DFT results

Ni substituting for Cu (site 5 of 6) in Co4Cu3 (P3m1) (16.7% Ni) was studied in r2SCAN, where its density of states within about 0.4 eV of the Fermi level equals 0.650 states/eV per atom, its spin polarisation near the Fermi level equals -57.01 %, its net spin moment of the cell equals 14.76 μB and its largest spin moment on one atom equals 1.924 μB.

Within LDA, Sb substituting for Ta in SnTaSe4 (P-3m1) (on 1 of 4 sublattice sites) is found to have a density of states within about 0.4 eV of the Fermi level of 0.232 states/eV per atom.

Al substituting for Si (site 2 of 6) in Si6GeCSn4 (Pm) (x_Al = 16.7%) was studied in AM05, where its density of states within about 0.4 eV of the Fermi level equals 0.223 states/eV per atom.

Within r2SCAN, a neutral Al vacancy in Zr5Al2C3 (C2/m) (30-atom cell) is found to have a density of states within about 0.4 eV of the Fermi level of 0.373 states/eV per atom.